Simulation summary

At the r²SCAN+U level, Sr3Mn2TiO9 [P-3m1] shows a mean onsite force constant of the strontium atoms of 117 N/m, a mean onsite force constant of the manganese atoms of 401 N/m, a mean onsite force constant of the titanium atoms of 311 N/m and a mean onsite force constant of the oxygen atoms of 185 N/m.

At the r²SCAN+rVV10 level, TaS2 [R-3m] shows a mean onsite force constant of the tantalum atoms of 203 N/m and a mean onsite force constant of the sulfur atoms of 170 N/m.

At the DFT (r2SCAN) level, α-NaAlH4 shows a mean onsite force constant of the sodium atoms of 29 N/m, a mean onsite force constant of the aluminum atoms of 263 N/m and a mean onsite force constant of the hydrogen atoms of 79 N/m.

At the DFT (r2SCAN) level, TbBS3 [Pna21] shows a mean onsite force constant of the terbium atoms of 112 N/m, a mean onsite force constant of the boron atoms of 293 N/m and a mean onsite force constant of the sulfur atoms of 171 N/m.

According to r²SCAN+rVV10, ZnMnTe2 [P-4m2] has a mean onsite force constant of the zinc atoms of 82 N/m, a mean onsite force constant of the manganese atoms of 97 N/m and a mean onsite force constant of the tellurium atoms of 114 N/m.

At the r²SCAN+rVV10 level, KTbS2 [R-3m] shows a mean onsite force constant of the potassium atoms of 42 N/m, a mean onsite force constant of the terbium atoms of 138 N/m and a mean onsite force constant of the sulfur atoms of 99 N/m.

According to r²SCAN+rVV10, ReO3F [P2/c] has a mean onsite force constant of the rhenium atoms of 1059 N/m, a mean onsite force constant of the oxygen atoms of 343 N/m and a mean onsite force constant of the fluorine atoms of 139 N/m.

According to DFT (r2SCAN), Ca4DyO(BO3)3 [Cm] has a mean onsite force constant of the calcium atoms of 143 N/m, a mean onsite force constant of the dysprosium atoms of 228 N/m, a mean onsite force constant of the boron atoms of 626 N/m and a mean onsite force constant of the oxygen atoms of 291 N/m.